DFT results

Task: estimate the HSE06 ΔSCF on r2SCAN+rVV10 geometries result for a C atom (in C4H12NSi; bonded to 3 H and Si; one of 2 alike) of reacted SiMe2(NMe2)2 (split into C4H12NSi (on Hf and O) and C2H6N (on Hf)) on bare monoclinic HfO2(-111) (coverage 0.76 per nm²) (remark: not checked against measurements; other products may be lower).
Answer: C 1s photoemission peak shift on the binding-energy scale, taking C coordinated to 3 H and one Si in vapor-phase SiMe2(NMe2)2 as zero 0.34 eV

Q: What does LAK on r2SCAN geometries give for a Zn atom (neighbours O at 2.03, 2.08, 2.18 and 2.20 Å; H at 1.68 Å; nearest metal Zn at 2.94 Å; 1.68 Å from the defect) at interstitial H (charge -1; as H on metal; nearest metals Zn at 1.7 Å, In at 2.1 Å, Zn at 2.3 Å, Ga at 2.6 Å and In at 3.2 Å) in amorphous multicomponent oxide with In, Ga and Zn cations in a mole ratio of 1:1:2 (remark: such values missed their lab check; a learned potential made the glass; usually not the lowest form at this charge)?
A: The nuclear quadrupole coupling constant C_Q of ⁶⁷Zn is 6.0 MHz and the EFG tensor asymmetry is 0.47.